| formula | symmetry | method | result |
|---|---|---|---|
| SiGe11 | P3m1 | PET-OMAD-S (machine-learned potential) | bulk modulus B0 68 GPa |
| rock-salt LaSb | - | LDA+SOC | electronic DOS in a window of about ±0.2 eV centered on the Fermi energy 0.162 states/eV per atom; average vF 4.451 10⁵ m/s |
| Bi2InN3 | P-3m1 | LDA | crystallographic density Dx 10.69 g cm⁻³; average nearest-neighbour interatomic distance 2.441 Å; unit-cell edge length a 3.470 Å; c-axis lattice parameter 17.12 Å; average nearest-neighbor distance at the 6-coordinate Bi site 2.509 Å |
| Ni3AgN | Pm-3m | LDA | electronic DOS in a window of about ±0.4 eV centered on the Fermi energy 0.915 states/eV per atom |